Crystal, Symmetry, System, Theory, Remark, out-of-plane strain normal to (0001) [%]
SrCu2GeSb2, P-3m1, +2% isotropic strain within the (0001) plane, r2SCAN, -, -2.310
LaYO3, P-6m2, -1.6% isotropic strain within the (0001) plane, HSE06, -, 0.479
TaMoFe4, P-3m1, +2.4% biaxial strain in the (0001) plane, PBEsol, doubtful, -1.582
BaSiO3, R-3m, -0.75% biaxial strain in the (0001) plane, HSE06, -, 0.151
In5Ga3Te4Se4, P3m1, -1.5% isotropic strain within the (0001) plane, HSE06+D3, -, 1.539
In2CO, R-3m, +0.8% isotropic strain within the (0001) plane, r2SCAN, -, -0.505
Ba4ZrTaRu2O12, R-3m, +0.5% isotropic strain within the (0001) plane, r2SCAN, -, -0.356
TiPt2SSe5, P3m1, +3% isotropic strain within the (0001) plane, r²SCAN+D3(BJ), -, -4.448
Be2Mg3Se2Te3, R3m, +1% isotropic strain within the (0001) plane, HSE06, -, -0.623
Ga4Al3P3Sb4, R3m, +0.8% isotropic strain within the (0001) plane, r2SCAN, -, -0.364
FeZn2Al6, P-62m, +1% isotropic strain within the (0001) plane, r2SCAN, -, -0.666
As4Te3, R-3m, +1.6% isotropic strain within the (0001) plane, r2SCAN, -, -2.824